Formula & Space group & System & Functional & Remark & Result \\
\hline
intermetallic Fe3Pt2Ni & P4/mmm, No. 123 & (101) surface plane, t_film = 10.3 Å & r²SCAN & - & magnetic moment 1.84 μB/atom \\
CdZnSSe & Pmn21 & - & GGA-PBEsol & - & formation energy -0.66 eV/atom \\
intermetallic Sc3PdGa2 & - & (101) slab, around 9 Å thick, {310} surface in the parent cubic setting, substitutional In on the outermost Ga sites & GGA-PBEsol & - & calculated band gap 0.00 eV \\
intermetallic NbWMo2 & Immm, No. 71 & (100) surface plane, t_film = 9.5 Å & HISS & - & work function 3.90 eV \\
intermetallic Ru3Ir & P6_3/mmc, No. 194 & - & HSE & - & density of states within about 0.4 eV of the Fermi level 0.650 states/eV per atom \\
intermetallic Fe2CoNi3 & Cmmm, No. 65 & (010) surface plane, t_film = 20.9 Å & r²SCAN & - & surface energy 2.58 J/m2 \\
intermetallic TiVRuSn & F-43m, No. 216 & - & HSE & doubtful: it includes the strain energy of another functional's geometry & formation energy -0.73 eV/atom \\
intermetallic Co2PdAl3 & P4/mmm, No. 123 & - & GGA-PBEsol & - & formation energy -0.69 eV/atom \\
KHI2 & I4/mcm, No. 140 & (100) surface plane, t_film = 3.9 Å & HSE & - & surface energy 0.09 J/m2 \\
InBiSb2Te6 & - & freestanding sheet & HSE12 & doubtful & electron affinity 4.68 eV \\
Na2CrO4 & I-42m & (100) surface, 5.5 Å film & optPBE-vdW & - & ionization potential 6.50 eV \\
yttrium aluminum oxide Y3AlO6 & R-3, No. 148 & neutral yttrium self-interstitial, 40 atoms/cell & r²SCAN+D3(BJ)-ATM & - & calculated widest gap near the Fermi level 3.660 eV; calculated gap between filled and empty levels 0.426 eV \\
Cu2ZnSiS4 & Pmn21 & In substituting for Zn, 1 in 4 & r²SCAN & - & substitution energy 1.69 eV \\
calcium rhodium arsenide CaRh6As4 & P-6m2, No. 187 & arsenic-site zinc (9-fold site), substitution level 1/12 & r²SCAN+SOC & - & density of states within about 0.4 eV of the Fermi level 0.465 states/eV per atom \\
intermetallic Ta3Nb2Fe & Cmmm, No. 65 & (100) surface plane, t_film = 9.0 Å & r²SCAN+rVV10 & - & density of states within about 0.2 eV of the Fermi level 0.996 states/eV per atom; spin polarisation near the Fermi level 9.08 %; largest spin moment on one atom 2.482 μB \\
indium titanium oxide In2TiO3 & Pnma, No. 62 & (100) surface plane, t_film = 17.9 Å & GGA-PBEsol & - & ionization potential 4.82 eV \\